Within r2SCAN+rVV10//rev-vdW-DF2, the reaction SiH3I* → SiH2I* + H* on Si-terminated NiSi2(111) (remark: not checked against measurements) is found to have a surface reaction energy ΔE, each adsorbate in its own cell of -1.02 eV.